Computed values

With r2SCAN-D4/SMD//B3LYP-D4, we obtain for the aqueous reaction HfF₃-NH₂ + F⁻ (Hf–N cleavage, cluster model of an oxidized Hf nitride surface) (3 extra explicit H2O, [etchant] = 1 M, incoming ligand coordinates to the metal first) (remark: this method missed its lab check; the change with temperature is unreliable; the metal has fewer neighbors than in many solids, so may react far more easily than its film; the metal may hold too few waters; ωB97M-V's barriers on metals are below measured ones) a log10 of the Eyring rate constant per bond (s⁻¹) at 80 °C and 1 M etchant of 5.5. Calculations on the aqueous cleavage of the Si-O bond of Si(NH2)(OH)2-OSiH3 (a cluster model of silicon oxynitride) by H2F3⁻ (3 further explicit waters, etchant at 1 mol/L, associative path) with r2SCAN-D4/SMD//B3LYP-D4 (remark: this method missed its lab check; the change with temperature is unreliable; probably overstates the barrier, as another protonated group would leave first) yield a log10 of the Eyring rate constant per bond (s⁻¹) at 80 °C and 1 M etchant of 6.7. With PBE0-D3(BJ)/SMD//B3LYP-D4, we obtain for the aqueous reaction of [In(OH)₃-NH₂]⁻, a cluster representing InN in basic solution, with HF₂⁻ to cleave the In-N bond (3 extra explicit H2O, [etchant] = 1 M, incoming ligand coordinates to the metal first) (remark: this method missed its lab check; the change with temperature is unreliable; continuum solvation is poor at so high a charge; another path, with a much lower barrier, may be taken instead; the metal has fewer neighbors than in many solids, so may react far more easily than its film; the metal may hold too few waters; ωB97M-V's barriers on metals are below measured ones) a log10 of the Eyring rate constant per bond (s⁻¹) at 80 °C and 1 M etchant of 7.6. Calculations on the aqueous cleavage of the Si-Ge bond of SiH2(OH)-Ge(SiH3)3 (a cluster model of SiGe) by HF2⁻ (3 further explicit waters, etchant at 1 mol/L, associative path) with LC-ωPBE-D3(BJ)/SMD//B3LYP-D4 (remark: this method missed its lab check; the change with temperature is unreliable; rough, as its top isn't a saddle; ωB97M-V's barriers for Ge and SiGe are far above those from measured etch rates) yield a log10 of the Eyring rate constant per bond (s⁻¹) at 80 °C and 1 M etchant of 3.5. With LC-ωPBE-D3(BJ)/SMD//B3LYP-D4, we obtain for H₃PO₄ attack on a GaCl₂(H₂O)-NH₂ cluster representing GaN with Ga–N bond rupture in aqueous medium (3 extra explicit H2O, [etchant] = 1 M, incoming ligand coordinates to the metal first) (remark: this method missed its lab check; the change with temperature is unreliable; the metal has fewer neighbors than in many solids, so may react far more easily than its film; the metal may hold too few waters; ωB97M-V's barriers on metals are below measured ones) a log10 of the Eyring rate constant per bond (s⁻¹) at 80 °C and 1 M etchant of 5.1 and a log10 of the Eyring rate constant per bond (s⁻¹) at 160 °C and 1 M etchant of 4.7. With LC-ωPBE-D3(BJ)/SMD//B3LYP-D4, we obtain for oxalic acid cleavage of the Hf-O bond in Hf(OH)₃-OHf(OH)₃, a cluster model of HfO₂, in aqueous solution (3 extra explicit H2O, [etchant] = 1 M, incoming ligand coordinates to the metal first) (remark: this method missed its lab check; the change with temperature is unreliable; the metal has fewer neighbors than in many solids, so may react far more easily than its film; the metal may hold too few waters; ωB97M-V's barriers on metals are below measured ones; forms with a further bridge, which can be much lower, were left out) a log10 of the Eyring rate constant per bond (s⁻¹) at 80 °C and 1 M etchant of 4.7. Calculations on aqueous Si-O scission with OH⁻ as the etching species (Si(OH)F₂-OSiH₃ cluster for SiO₂) (cluster-continuum, 1 added explicit waters, etchant at 1 M, addition–elimination via an adduct) with ωB97M-V/C-PCM//B3LYP-D4 (remark: this method missed its lab check; the change with temperature is unreliable; with so few waters the barrier may be far off) yield a log10 of the Eyring rate constant per bond (s⁻¹) at 80 °C and 1 M etchant of 3.9. With ωB97M-V/C-PCM//B3LYP-D4, we obtain for the aqueous reaction Zr(OSiH₃)₂(OH)-OSiH₃ + HF (Zr–O cleavage, Zr silicate cluster model) (3 extra explicit H2O, [etchant] = 1 M, incoming ligand coordinates to the metal first) (remark: this method missed its lab check; the change with temperature is unreliable; the metal has fewer neighbors than in many solids, so may react far more easily than its film; the metal may hold too few waters; ωB97M-V's barriers on metals are below measured ones; forms with a further bridge, which can be much lower, were left out) a log10 of the Eyring rate constant per bond (s⁻¹) at 80 °C and 1 M etchant of 2.4. With ωB97M-V/C-PCM//B3LYP-D4, we obtain for the aqueous cleavage of the Sc-O bond of Sc(OH)2(H2O)-OSi(OH)3 (a cluster model of a silicate of Sc) by H3PO4 (3 further explicit waters, etchant at 1 mol/L, a path on which the metal first binds the new group) (remark: this method missed its lab check; the change with temperature is unreliable; the metal has fewer neighbors than in many solids, so may react far more easily than its film; the metal may hold too few waters; ωB97M-V's barriers on metals are below measured ones; forms with a further bridge, which can be much lower, were left out) a log10 of the Eyring rate constant per bond (s⁻¹) at 80 °C and 1 M etchant of 4.8 and a log10 of the Eyring rate constant per bond (s⁻¹) at 160 °C and 1 M etchant of 6.2. Calculations on the Ga-O bond-breaking reaction in aqueous etching of Ga silicate by the F⁻ ion (cluster model Ga(OH)₂(H₂O)-OSi(OH)₃) (3 extra explicit H2O, [etchant] = 1 M, incoming ligand coordinates to the metal first) with r2SCAN-D4/SMD//B3LYP-D4 (remark: this method missed its lab check; the metal has fewer neighbors than in many solids, so may react far more easily than its film; the metal may hold too few waters; ωB97M-V's barriers on metals are below measured ones; forms with a further bridge, which can be much lower, were left out) yield a log10 of the Eyring rate constant per bond (s⁻¹) at 25 °C and 1 M etchant of 6.1. Calculations on the aqueous cleavage of the Si-O bond of Si(NH2)2(OH)-OSiH3 (a cluster model of silicon oxynitride) by HF with HCl (3 further explicit waters, etchant at 1 mol/L, its parts already together, associative path) with LC-ωPBE-D3(BJ)/SMD//B3LYP-D4 (remark: this method missed its lab check; the change with temperature is unreliable; probably overstates the barrier, as another protonated group would leave first; another path, with a much lower barrier, may be taken instead) yield a log10 k (Eyring, per bond, k in s⁻¹, 80 °C, 1 M preassociated etchant) of 7.9. Calculations on the aqueous reaction of water with the AlN model cluster Al(OH)₂(H₂O)-NH₂ that breaks the Al–N bond (+3 explicit H2O, pure H2O, hydrolysis) with r2SCAN-D4/SMD//B3LYP-D4 (remark: this method missed its lab check; the change with temperature is unreliable; the metal has fewer neighbors than in many solids, so may react far more easily than its film; the metal may hold too few waters; ωB97M-V's barriers on metals are below measured ones) yield a log10 of the reaction rate per bond in 1/s from the Eyring equation for pure water at 80 °C of 7.7 and a log10 of the reaction rate per bond in 1/s from the Eyring equation for pure water at 160 °C of 7.3.